DFT results

According to PBEsol on HSE06 geometries, a complex of hydrogen in an interstitial position and hydrogen in an interstitial position in monoclinic ZrO$_2$ (charge +1, spin 1/2, about C1 symmetry, nucleus: Zr with 7 O at 2.04 to 2.32 Å, 4.0 Å from the atom with the most spin) (remark: hardly checked against measurements for such a metal; this charge is never the stable one; much of the isotropic part may be the PAW potential's error; the isotropic part is numerically unsure by about 3 MHz; the orbital term is left out, and may be large; the isotropic part lacks core polarization) has a ⁹¹Zr Fermi contact term A$_{iso}$ of 6.19 MHz.